Calculated properties

* Pd₂Ni₃In₂ (C2/m), shear strain of +3% between the [100] and [010] directions: DFT-HSE06 calculated band gap 0.00 eV
* Ti₄TaC₅ (I4/m), 10 GPa: TM calculated band gap 0.00 eV
* ordered AlAs₀.₅Sb₀.₅ (R3m): DFT-HSE06 calculated band gap 1.34 eV
* FeCu₂Al₄ (R-3m), R-3m configuration, 50% heteroatomic pairs: vdW-DF-cx calculated band gap 0.00 eV
* C5H10N2O2 (C2/c): HSE06+D3 calculated band gap 6.79 eV
* Gd3SnC (Pm-3m), on the lattice of Gd3SnO: DFT-HSE06 calculated band gap 0.00 eV
* Co₉AgCu₂ (P-1), P-1 configuration, 67% heteroatomic pairs: DFT-HSE06 calculated band gap 0.00 eV
* ε-Ag₃Sn (Pmmn), shear strain of +1.5% between the [010] and [001] directions: DFT-HSE06 calculated band gap 0.00 eV [expt.: unstrained Ag3Sn (Pmmn): band gap 0 eV (a metal, no gap)]
* Sc3InN4 (C2/c), +3% biaxial strain in the (001) plane: DFT-HSE06 calculated band gap 1.95 eV
* MgCd₂Zn₄Te₇ (R3m), 2 GPa: DFT-HSE06 calculated band gap 1.92 eV
* ytterbium oxyselenide (Yb₂O₂Se) (P-3m1), 3 GPa: WC+SOC calculated band gap 0.00 eV
* ZrSnS2Te2 (P-3m1): DFT-HSE06 calculated band gap 0.00 eV
* VGeO4 (Pmmn): HSEsol calculated band gap 2.63 eV
* Ba₃IrO₆ (C2/m), (010) in-plane biaxial strain of +2.4%: SCAN calculated band gap 0.58 eV
* WCo₂Pt (I-4m2), ferromagnetically ordered: OFR2 calculated band gap 0.00 eV
* CoAu4Cu3 (Pmmm): HISS (remark: doubtful: it relaxed to a cell whose proportions differ from the given one's by over 8%) calculated band gap 0.00 eV
* monoclinic benzene (C₆H₆): r2SCAN+D3(BJ)-ATM calculated band gap 4.55 eV
* InSbS (C2/m): DFT-r2SCAN calculated band gap 1.14 eV
* C₁₆H₁₀ZnN₄O₂ (P-1): HSE06+D3 calculated band gap 3.49 eV
* antimony pentachloride (SbCl₅) (P2₁/c): LC-ωPBE calculated band gap 8.52 eV
* Li₇Mg₅Ni₄Ag₂ (Cm), (001) in-plane biaxial strain of +0.5%: DFT-r2SCAN calculated band gap 0.00 eV
* BaSiO3 (Pm-3m), on the lattice of SrSiO3: Hartree-Fock calculated band gap 13.55 eV
* HfTaSeTe₃ (Pm): DFT-r2SCAN calculated band gap 0.00 eV
* Ta₂SnO₆ (C2/c), 10 GPa: DFT-r2SCAN calculated band gap 2.23 eV